First-principles data

| Formula | Symmetry | Case | Method | Remark | Result |
|---|---|---|---|---|---|
| amorphous phosphosilicate with a 1:8 phosphorus-to-silicon atom ratio (represented by Si₃₂P₄O₇₄) | - | reaction Si-O + HCl → Si-Cl + H-O of one molecule with one Si-O bond, at one 1.61 Å bond picked as typical, with the attacked Si bonded to 4 O, and the leaving O to 2 Si at an angle of 158° to the bond | PBE0-D3(BJ) on r²SCAN+rVV10 geometries | not checked against measurements; the glass is a bond-switching model | relative energy ΔE of the reactant complex (free gas + empty glass = 0) -0.30 eV |
| α-trisilicon tetranitride | P31c, no. 159 | As_{N}, on the 6c site with 3 Si neighbours at a mean 1.73 Å | HSE06 | this charge state isn't settled | minimum As–N interatomic distance in charge state +2 2.10 angstrom; off-center displacement of As (charge state +2) 1.04 angstrom; minimum As–Si interatomic distance in charge state +1 2.17 angstrom; off-center displacement of As (charge state +1) 0.63 angstrom; minimum As–Si interatomic distance in charge state 0 2.15 angstrom; off-center displacement of As (charge state 0) 0.78 angstrom |
| amorphous In-Zn-O with In:Zn = 1:1 | - | In atom (bonded to 6 O; 3.63 Å from the defect) at interstitial H (charge -1; as H on metal; nearest metals Zn at 1.6 Å, Zn at 1.8 Å, In at 2.6 Å, In at 2.8 Å and Zn at 3.2 Å) | r²SCAN | such values missed their lab check, which had only other elements; a learned potential made the glass; usually not the lowest form at this charge; includes a lasting rearrangement of the glass | ¹¹⁵In nuclear quadrupole coupling constant (C_Q) 224 MHz; quadrupole asymmetry parameter η 0.37 |
| rupture of the silicon–silicon bond in a Si(SiH₃)(OH)₂-SiH₃ cluster representing silicon by HO₂⁻ in aqueous medium without loss of the oxygen–oxygen bond | - | 3 further explicit waters, etchant at 1 mol/L, associative path | ωB97M-V/SMD//B3LYP-D4 | this method missed its lab check | gas-phase electronic component of the free-energy barrier at 25 °C 41.9 kJ mol⁻¹; continuum solvation term of the activation Gibbs energy ΔG‡ at 25 °C -15.1 kJ mol⁻¹; vibrational zero-point term in the activation Gibbs energy at T = 25 °C -1.1 kJ mol⁻¹; thermal enthalpy term ΔH‡_therm of the Gibbs energy of activation at 25 °C -1.1 kJ mol⁻¹; entropy term (-TΔS) of the free energy barrier at 25 °C 1.2 kJ mol⁻¹ |
| polar orthorhombic (Pca21) ZrO2 with La on 3.12% of the cation sites and Nb on 3.12% of the cation sites | - | stress-free, one quasi-random Zr30LaNbO64 cell | HSE06 | not checked against measurements | Hill-averaged bulk modulus 195 GPa; Hill average of the shear modulus, μH 103 GPa |
| dissociation of adsorbed cyclo[CH(SiH₂)CHCHCHCH] into cyclo[CH(SiH)CHCHCHCH]* and H* on Co/Si-terminated CoSi₂(110) | - | - | harmonic transition-state theory on r²SCAN+rVV10//rev-vdW-DF2 | the same calculation in rev-vdW-DF2 missed its lab check on barriers; the saddle has no imaginary mode on a rigid slab | log10(kf/s⁻¹) at 200 °C 10.9; log10(kf/s⁻¹) at 300 °C 11.3; log10(kf/s⁻¹) at 400 °C 11.5; log10 of the site-normalized backward rate constant in s⁻¹ at unit coverages, 300 °C 10.6 |
| CH₃CH₂OH* dissociation to CH₂CH₂OH* + H* on CO/Rh(111) with 9.9 CO species/nm² | - | 1.01 nm² cell | harmonic transition-state theory on optB88-vdW//rev-vdW-DF2 | the same calculation in rev-vdW-DF2 missed its lab check on clean surfaces' barriers | log10(kf/s⁻¹) at 200 °C 1.3; log10(kf/s⁻¹) at 300 °C 3.2; log10(kf/s⁻¹) at 400 °C 4.6; log10 of the site-normalized backward rate constant in s⁻¹ at unit coverages, 300 °C 9.3 |
| c-C(C)CCC(C)CHCH/Ru(101̄5) | - | - | rev-vdW-DF2 | this method missed its lab check | energy of formation from CH₄(g) and H₂(g) 8.89 eV |
| the gas-phase dissociative ionization e⁻ + SiCl3(OH) → SiCl2(OH)⁺ + Cl + 2 e⁻ | - | - | B2GP-PLYP-D3(BJ)//ωB97X-D3(BJ) | not checked against measurements | thermochemical threshold at 0 K 12.19 eV |
| amorphous In-Ga oxide (In:Ga = 2:1) | - | In atom (neighbours O at 2.05, 2.08, 2.15, 2.17 and 2.25 Å; nearest metal Ga at 3.01 Å; 2.56 Å from the defect) at interstitial H (charge +1; as a hydroxyl; nearest metals In at 2.5 Å, In at 2.6 Å, Ga at 2.6 Å, In at 2.6 Å and In at 2.7 Å) | r²SCAN | not checked against measurements; a learned potential made the glass; without the cell's charged background, about 0.2 eV higher per unit of positive charge; with the core hole its sign may differ | initial-state In 1s core-level shift (CLS) from the mean In binding energy in the defect-free film 0.34 eV; In 1s BE shift (initial state only, same atom, defective minus pristine) 0.40 eV |
| In-Ga-Zn oxide (amorphous, 4:2:3 metal atomic ratio) | - | O atom (bonded to 2 In and 1 Ga; 3.14 Å from the defect) at an O vacancy holding one H (charge -1; as H on metal; the missing O was bonded to 1 In, 1 Ga and 2 Zn; nearest metals Zn at 1.6 Å, In at 2.0 Å, In at 2.2 Å, Zn at 2.3 Å and Ga at 3.0 Å) | r²SCAN | not checked against measurements; a learned potential made the glass; it may ionize in a larger cell; metals trap two of the electrons, and in HSE06 such forms are almost never as stable as charge +1; without the cell's charged background, about 0.2 eV higher per unit of positive charge; with the core hole its sign may differ | initial-state O 1s core-level shift (CLS) from the mean O binding energy in the defect-free film -0.27 eV; O 1s BE shift (initial state only, same atom, defective minus pristine) 0.10 eV |
| pristine Mo(110) | - | C atom (in C2H5; bonded to 2 H and C, and to 3 Mo of the surface; one of 2 alike) of the adsorbed product of the step ZnEt* → Zn* + Et* (earlier: ZnEt2 dissociates at its bond to Et), coverage 0.89 per nm² | RPBE ΔSCF on r²SCAN+rVV10 geometries | its lab check passed, but had no case like this; the product may have lower forms | BE(C 1s) relative to the Fermi edge with single-line experimental calibration 284.66 eV |